Calculated properties

Calculations on the etch step (*Si)(*SiH)SiF2 + HF(g) + HF(g) → (*Si)SiF3 + *SiH2 + HF(g) (HF breaking the Si-Si chain bond, with a second HF as the proton's relay; once the site has reacted with 1 HF) on Si(110), with one H on each top Si atom (1.25 nm² cell) with r2SCAN+rVV10 (remark: other bonds change too) yield a shift in the out-of-plane dipole per cell relative to the pre-step surface (positive toward vacuum, after reaction and loss of any volatile product) of -0.11 e Å.
Calculations on the etch step *GaCl2 + Cl2(g) → *GaCl2-Cl + Cl (on 1 As), where Cl is shared with Ga (Cl2 splitting its Cl-Cl bond; once the site has reacted with 2 Cl2) on bare GaAs(110) (1.35 nm² cell) with r2SCAN+rVV10 yield an outward supercell dipole with surface-bound products minus that of the starting surface of -0.05 e Å.
Calculations on the etch step (*Ge)(*Si)(*SiH)GeH + H(g) → (*Ge)(*Si)GeH2 + *SiH• (H• breaking the Ge-Si dimer bond, from the Ge side) on H-covered Si$_{0.5}$Ge$_{0.5}$(100) surface (2×1, 1 H on each dimer atom) (at a site with one Ge that starts bonded to H at 1.54, Si at 2.40, Si at 2.46 and Ge at 2.44 Å, whose 2.46 Å bond breaks, 1.22 nm² cell) with r2SCAN+rVV10 (remark: one random arrangement of the alloy) yield an outward supercell dipole with surface-bound products minus that of the starting surface of 0.00 e Å.
Calculations on the etch step (*C)2SiF2 + HF(g) → (*C)SiF3 + *CH (HF breaking the Si-C back bond; once the site has reacted with 1 HF) on H/4H-SiC(0001) at a coverage of one H on every surface Si site (cell area 0.98 nm²) with r2SCAN+rVV10 (remark: on the hexagonally stacked one of this polytype's two terraces; other bonds change too) yield an outward supercell dipole with surface-bound products minus that of the starting surface of -0.05 e Å.
With r2SCAN+rVV10, we obtain for a neutral Sb atom on Si's site in H-covered Si(001)-2×1 (2.36 nm² cell) (remark: a state is metallic, and so sensitive to the k-mesh) a change in the cell's outward dipole (with Sb in the top atomic layer, from the slab with Sb in the ninth atomic layer) of 0.62 e Å, a change in the cell's outward dipole (with Sb in the third atomic layer (between the dimer rows), from the slab with Sb in the ninth atomic layer) of 0.38 e Å, a change in the cell's outward dipole (with Sb in the third atomic layer (under a dimer row), from the slab with Sb in the ninth atomic layer) of 0.38 e Å, a change in the cell's outward dipole (with Sb in the fourth atomic layer (between the dimer rows), from the slab with Sb in the ninth atomic layer) of 0.40 e Å, a change in the cell's outward dipole (with Sb in the fourth atomic layer (under a dimer row), from the slab with Sb in the ninth atomic layer) of 0.39 e Å and a change in the cell's outward dipole (with Sb in the sixth atomic layer, from the slab with Sb in the ninth atomic layer) of 0.22 e Å.
With r2SCAN+rVV10, we obtain for the reaction AsH3(g) → AsH2* + H* (dissociative adsorption) at the two atoms of one dimer (bare As and bare As) on clean AlAs(001)-c(4×4)β (the dimer is the middle one of its block, 1.28 nm² cell) a Δμ$_z$ per cell at the TS relative to the surface before reaction (z along the outward normal) of 0.01 e Å and a q$_{Hirshfeld}$(reacting H) at the TS of -0.01 e.
Calculations on the etch step (*N)2SiF2 + HF(g) + H2O(g) → (*N)SiF3 + *NH + H2O(g) (HF breaking the Si-N back bond, with H2O as the proton's relay; once the site has reacted with 1 HF; the site also has a dative bond to *NH2) on F/NH-terminated β-Si$_3$N$_4$(0001) (6.0 F/nm², 6.0 NH/nm²) (cell area 1.50 nm²) with r2SCAN+rVV10 yield a transition-state shift in the cell's outward dipole moment, referenced to the surface before the step of -0.21 e Å.
With r2SCAN+rVV10, we obtain for the etch step (*Ge)(*GeH)2Ge(NH2) + H2O(g) → (*Ge)(*GeH)Ge(NH2)(OH) + *GeH2 (H2O breaking the Ge-Ge chain bond) on hydrogen-terminated germanium (110) with one Ge-H bond per top-layer atom (cell area 1.36 nm²) a transition-state shift in the cell's outward dipole moment, referenced to the surface before the step of 0.19 e Å, a Hirshfeld partial charge on the reacting oxygen in the transition state of -0.19 e, a Hirshfeld partial charge on the reacting hydrogen in the transition state of 0.03 e and an outward supercell dipole with surface-bound products minus that of the starting surface of 0.12 e Å.
With r2SCAN+rVV10, we obtain for the etch step CH3Cl(g) → CH3 (on 1 Sb) + Cl (on 1 Ga) (CH3Cl breaking its C-Cl bond) on bare (110)-oriented GaSb substrate (cell area 1.58 nm²) a transition-state shift in the cell's outward dipole moment, referenced to the surface before the step of 0.05 e Å and an outward supercell dipole with surface-bound products minus that of the starting surface of -0.11 e Å.
Calculations on the reaction CH3* + H* → CH4(g) (recombinative desorption) at two bonded surface atoms (Ga-CH3 and P-H) on otherwise uncovered GaP(110) (cell area 1.25 nm²) with r2SCAN+rVV10 yield a Δμ$_z$ per cell at the TS relative to the surface before reaction (z along the outward normal) of 0.01 e Å and a difference in surface-normal dipole per cell, reacted surface without any gaseous product minus the step's starting surface (positive towards the vacuum) of -0.10 e Å.
Calculations on the etch step (*O)ZrF3 + HF(g) → *OH + ZrF4(g) (HF breaking the last Zr-O back bond; once the site has reacted with 2 HF; Zr in place of the reacting Si atom; the site also has a dative bond to *OH) on α-cristobalite SiO$_2$(101) at a single-silanol coverage of 4.9 groups/nm² (cell area 1.63 nm²) with r2SCAN+rVV10 yield a shift in the out-of-plane dipole per cell relative to the pre-step surface (positive toward vacuum, after reaction and loss of any volatile product) of 0.75 e Å.
With r2SCAN+rVV10, we obtain for the reaction AlCl3 → AlCl2* + Cl* (dissociative adsorption) on bare wurtzite ZnO(10-10) (1.34 nm² cell) a change in the supercell dipole normal to the surface (positive outward), products adsorbed vs. before the step of -0.22 e Å.